First-principles data

We ran DFT-PBEsol on the (010) surface of Ir2MnTe6 (space group C2/m) (5.9 Å film) and found that its specific surface energy is 1.01 J m-2.
When the (100) surface of CoSn4 (space group P4/nbm) (9.3 Å film) is calculated with r2SCAN+rVV10 (remark: doubtful: it includes the strain energy of another functional's geometry), the specific surface energy is 1.05 J m-2.
We ran DFT-r2SCAN on a V<sub>5</sub>Se<sub>4</sub>(110) slab (space group I4/m) (6.5 Å slab) (remark: doubtful) and found that its specific surface energy is 0.36 J m-2.
We ran EAM (force field) on the (001) surface of MgZrCo (space group Cmcm) (11.9 Å film) and found that its specific surface energy is 1.46 J m-2.
When a Pt<sub>2</sub>PdNi<sub>3</sub>(11-20) slab (space group P3m1) (6.7 Å slab) is calculated with EAM (force field), the specific surface energy is 2.14 J m-2.
We ran DFT (LDA) on a Na<sub>4</sub>InBr<sub>5</sub>(110) slab (space group I4/m) (13.5 Å slab) (remark: doubtful: it includes the strain energy of another functional's geometry) and found that its specific surface energy is 0.28 J m-2.
When a Ru<sub>2</sub>ZnAl<sub>3</sub>(101) slab (space group P4/mmm) (11.7 Å slab) is calculated with r2SCAN-L (remark: doubtful: it includes the strain energy of another functional's geometry), the specific surface energy is 2.19 J m-2.
When the (010) surface of YAgSnTe3 (space group P21/m) (8.5 Å film) is calculated with DFT-PBEsol, the specific surface energy is 0.44 J m-2.
We ran DFT-PBEsol on a LaYGeSe(11-20) slab (space group R3m) (8.4 Å slab) and found that its specific surface energy is 1.19 J m-2.
We ran r2SCAN+SOC on a Ti<sub>3</sub>In(111) slab (space group Pm-3m) (4.7 Å slab) and found that its specific surface energy is 1.74 J m-2.
We ran HISS on an ordered Zr<sub>0.8</sub>Ti<sub>0.2</sub>C(110) slab (space group I4/mmm) (6.9 Å slab) (remark: doubtful: it includes the strain energy of another functional's geometry) and found that its specific surface energy is 1.72 J m-2.
We ran PET-MAD-S 1.6 (machine-learned potential) on a VRu<sub>2</sub>Ga(110) slab (space group Fm-3m) (6.3 Å slab) and found that its specific surface energy is 2.50 J m-2.
When a Ta<sub>5</sub>Ru<sub>6</sub>Cu(001) slab (space group Immm) (6.6 Å slab) is calculated with DFT-r2SCAN, the specific surface energy is 2.74 J m-2.
We ran SevenNet-0 (machine-learned potential) on a Ba<sub>3</sub>O(110) slab (space group Cmme) (12.0 Å slab) and found that its specific surface energy is 0.15 J m-2.
When a (110)-oriented surface of TlCl (thallium(I) chloride) (space group Fm-3m) (11.2 Å slab) is calculated with DFT (LDA) (remark: doubtful: it includes the strain energy of another functional's geometry), the specific surface energy is 0.26 J m-2.
We ran SevenNet-0 (machine-learned potential) on the (100) surface of Sr2In2O5 (space group C2/m) (9.6 Å film) and found that its specific surface energy is 0.48 J m-2.